Simulation summary

formula & system & theory & remark & energy per O-to-NH exchange on the clean film by reaction with NH$_3$ and loss of H$_2$O (products minus reactants) [eV] \\
\hline
free-standing (100) slab of antipolar orthorhombic (Pbca) Hf$_{0.5}$Zr$_{0.5}$O$_2$ with 6 cation layers & indexed with a = 10.0 Å, b = 5.2 Å, c = 5.1 Å, Hf and Zr on alternating planes, each surface with 2 NH in place of O per 27 Å² & PBEsol on r²SCAN+rVV10 geometries & not checked against measurements; the bare film is only metastable & 0.784 \\
free-standing (001) slab of antipolar orthorhombic (Pbca) ZrO$_2$ with 6 cation layers & indexing cell 10.1 Å × 5.3 Å × 5.1 Å, O-to-NH substitution density of 2 per 53 Å² per side & r²SCAN+rVV10 & not checked against measurements; the bare film is only metastable & 1.142 \\